Simulation summary

Ga2S3 in Cmc21 was studied in r²SCAN+rVV10, where its stabilisation energy of the self-trapped hole relative to the delocalised hole equals 0.10 eV and its single-particle level of the hole polaron measured from the VBM equals 0.47 eV.

Within r²SCAN, GaGeNaO4 in R3 is found to have a stabilisation energy of the self-trapped hole relative to the delocalised hole of 0.96 eV and a single-particle level of the hole polaron measured from the VBM of 2.38 eV.

Within r²SCAN, BaO4Y2 in Pnma is found to have a stabilisation energy of the self-trapped hole relative to the delocalised hole of 0.45 eV and a single-particle level of the hole polaron measured from the VBM of 1.37 eV.

Within r²SCAN, Li2CuPO4 in Cmcm is found to have a stabilisation energy of the self-trapped hole relative to the delocalised hole of 1.20 eV and a single-particle level of the hole polaron measured from the VBM of 2.44 eV.

BaC4FK9N8O in P2 was studied in r²SCAN, where its stabilisation energy of the self-trapped hole relative to the delocalised hole equals 0.77 eV and its single-particle level of the hole polaron measured from the VBM equals 1.78 eV.

Within r²SCAN+rVV10, Cs2S3Ti in Cmcm is found to have a stabilisation energy of the self-trapped hole relative to the delocalised hole of 0.20 eV and a single-particle level of the hole polaron measured from the VBM of 0.76 eV.

Na2GeSe3 in P21/c was studied in r²SCAN+rVV10, where its stabilisation energy of the self-trapped hole relative to the delocalised hole equals 0.04 eV and its single-particle level of the hole polaron measured from the VBM equals 0.47 eV.

HfO4Si in I41/amd was studied in r²SCAN, where its stabilisation energy of the self-trapped hole relative to the delocalised hole equals 0.36 eV and its single-particle level of the hole polaron measured from the VBM equals 1.35 eV.